[r2SCAN+rVV10] tetragonal (P42/nmc) Hf0.5Zr0.5O2:Tm with Tm at a cation-site fraction of 18.8% and compensating V_O at an O-site fraction of 4.69%, stress-free, one quasi-random Hf13Zr13Tm6O61 cell (remark: nearer to cubic than to tetragonal): ⟨Z*⟩ of Tm = 3.92 e, ⟨Z*⟩ of Hf = 5.22 e, ⟨Z*⟩ of Zr = 5.36 e, ⟨Z*⟩ of O = -2.64 e